Computed values

When IrLa₂ (P3̄m1) is calculated with GGA-PBEsol, the E_f is -0.51 eV per atom. When MgSrO₄ (C2) is calculated with AM05, the average volume per atom is 12.3 Å^3/atom. When InZr₂ (P6₃/mmc) is calculated with vdW-DF-C09, the mean density of states in a window of roughly ±0.2 eV centred on EF is 1.082 states/eV per atom. We ran revPBE0 on Ca3MgO4 (Pmmm) and found that its calculated electronic band gap is 6.43 eV. We ran GGA-PBEsol on Al₂BAs₃ (Imm2) ((100) plane strained biaxially by +0.5%) and found that its average volume per atom is 19.6 Å^3/atom. When In₂CF₂ (P3̄m1) is calculated with HSE, the average volume per atom is 13.1 Å^3/atom. We ran r²SCAN on ZnPb₂MgSe₄ (P4̄2m) and found that its E_f is -0.72 eV per atom. We ran PET-MAD-S 1.6 (machine-learned potential) on Cs₄SeTe (P4/mmm) and found that its elastic stiffness c44 is 2.12 GPa, its isotropic Poisson ratio (VRH) is 0.350, its longitudinal sound velocity vl (polycrystalline) is 2.129 km/s, its transverse sound velocity vt of the polycrystalline aggregate is 1.024 km/s and its ΘD (elastic) is 90.27 K. When Mg2CdZnO4 (P-4m2) is calculated with LDA, the E_f is -2.03 eV per atom. When Zn3Ga3Si2TaO14 (P321) is calculated with LDA (remark: doubtful: it includes the strain energy of another functional's geometry), the E_f is -2.47 eV per atom. When RbMgScCl6 (P312) is calculated with GGA-PBEsol (remark: without LO-TO splitting), the top zone-centre optical mode is 346 cm⁻¹. We ran GGA-PBEsol on Ba2InAsO6 (Fm-3m) and found that its E_f is -2.13 eV per atom.